Calculated properties

We ran hybrid DFT (HSE06) on the NiIn3 (100) surface (space group No. 136) (film thickness 13.5 Å) and found that its calculated bandgap energy is 0.00 eV.

When a neutral Ge vacancy (site 2 of 6) in PbSi5Ge6 (space group No. 156) (calculated in a cell of 36 atoms) is calculated with r2SCAN+rVV10, the average DOS within approximately ±0.4 eV of the Fermi level is 0.168 states/eV per atom.

We ran BEEF-vdW on copper aluminum ditelluride (space group No. 122) and found that its stiffness matrix element C44 is 31.23 GPa, its polycrystalline Poisson's ratio ν (Hill average) is 0.289, its longitudinal sound velocity v_l (polycrystalline) is 3.938 km/s, its transverse elastic wave velocity in the polycrystal is 2.146 km/s and its θ_D^el is 232.8 K. Experiment gives CuAlTe2 (I-42d) a Debye temperature of 303 K (chalcopyrite).

We ran EAM (force field) on TiNi4Cu3 (space group No. 139) and found that its stiffness matrix element C44 is 92.07 GPa, its polycrystalline Poisson's ratio ν (Hill average) is 0.306, its longitudinal sound velocity v_l (polycrystalline) is 5.074 km/s, its transverse elastic wave velocity in the polycrystal is 2.683 km/s and its θ_D^el is 391.5 K.

When NbMo3Se6Te2 (space group No. 156) is calculated with DFT (r2SCAN), the average DOS within approximately ±0.4 eV of the Fermi level is 0.251 states/eV per atom.

We ran LAK on AgAuInBSe4 (space group No. 82) (remark: doubtful: it includes the strain energy of another functional's geometry) and found that its formation energy from the elements is -0.28 eV atom⁻¹.

When a sheet of N2SI2 (space group P21/c) (1 layer) is calculated with MS1, the E_vac − E_CBM is 3.76 eV.

When a freestanding sheet of Nb5Se2 (space group No. 139) (1L) is calculated with DFT (LDA) (remark: doubtful: it includes the strain energy of another functional's geometry), the formation energy from the elements is -0.43 eV atom⁻¹.

When the BaAuIn3 (100) surface (space group No. 107) (film thickness 4.7 Å) is calculated with DFT (r2SCAN), the work function is 3.57 eV.

When YSc2N3 (space group No. 129) is calculated with DFT (r2SCAN), the mean atomic volume is 12.6 A^3/atom.

When TaNb2W2Mo (space group No. 65) is calculated with DFT-PBEsol, the mean atomic volume is 16.4 A^3/atom.

We ran mBEEF on ε-dititanium nitride (space group No. 136) and found that its average DOS within approximately ±0.4 eV of the Fermi level is 0.483 states/eV per atom.

When a neutral N vacancy (site 1 of 2) in YHf2N3 (space group Immm) (30-atom cell, from the pure elements) is calculated with PET-OMat-S (machine-learned potential), the ΔE_f is 3.67 eV.

We ran hybrid DFT (HSE06) on an O-on-B substitution (7-fold site) in iron tetraboride (space group No. 194) (1/32 substitution) (remark: doubtful) and found that its net spin magnetic moment per cell is 17.32 Bohr magnetons and its maximum spin magnetic moment on a single atom is 2.605 Bohr magnetons.

We ran DFT-PBEsol on Y2Pt (space group No. 62) and found that its mean atomic volume is 24.3 A^3/atom.

When a neutral Ag-on-Y antisite in Y2PtAg (space group No. 123) (calculated in a cell of 32 atoms) is calculated with r2SCAN+SOC, the average DOS within approximately ±0.4 eV of the Fermi level is 0.600 states/eV per atom.

We ran DFT-PBEsol on the Li2RaSiS4 (100) surface (space group No. 121) (film thickness 13.2 Å) and found that its E_vac − E_VBM is 5.91 eV.

We ran DFT-PBEsol on a Sb-on-Bi substitution (site 2 of 2) in barium bismuthate (space group No. 2) (1/6 substitution) and found that its a-axis length is 6.081 Å, its b is 6.079 Å, its lattice constant c is 6.122 Å, its ⟨d_NN⟩ (dopant site, 6-fold coordination) is 2.021 Å and its ΔV_atom/V_atom is -1.612 %.

We ran DFT (r2SCAN) on CuMn2Ge2 (space group No. 51) and found that its a-axis length is 5.087 Å, its b is 4.024 Å and its lattice constant c is 6.930 Å.

When Na2LiNb3Rh3In3 (space group No. 44) is calculated with hybrid DFT (HSE06), the mean atomic volume is 16.4 A^3/atom.

We ran vdW-DF-C09 on the RbLuO2 (11-20) surface (space group No. 194) (film thickness 5.1 Å) (remark: doubtful: it includes the strain energy of another functional's geometry) and found that its E_surf is 1.39 J/m^2.

When a neutral Ag-on-As antisite in CaAgAsO4 (space group I-4) (28-atom cell) is calculated with evGW0@PBEsol, the calculated highest occupied to lowest unoccupied eigenvalue gap is 1.679 eV.

When a Cr-on-Al substitution in aluminum diboride (space group No. 191) (with 12.5% chromium) is calculated with DFT (r2SCAN) (remark: doubtful), the net spin magnetic moment per cell is 1.956 Bohr magnetons and the maximum spin magnetic moment on a single atom is 2.047 Bohr magnetons.

When the Cr2As (001) surface (space group No. 129) (film thickness 18.7 Å) is calculated with DFT-PBEsol (remark: doubtful), the average DOS within approximately ±0.2 eV of the Fermi level is 0.671 states/eV per atom, the spin polarisation in the vicinity of the Fermi level is -14.27 % and the maximum spin magnetic moment on a single atom is 1.899 Bohr magnetons.